Calculated properties

formula & symmetry & system & functional & mean linear thermal expansion coefficient from 300 to 800 K by molecular dynamics with a universal interatomic potential [ppm/°C] & max-to-min spread Δα of the unit-cell axial expansivities between 300 and 800 K in MD simulations using a universal potential [ppm/°C] \\
\hline
TlFeO2 & Ima2 & temperature: 800 & PET-OMat & 26.5 & 42.9 \\
orthorhombic Na$_6$CuPd$_2$O$_6$ & Immm, orthorhombic & temperature: 800 & PET-OMat & 21.6 & 16.6 \\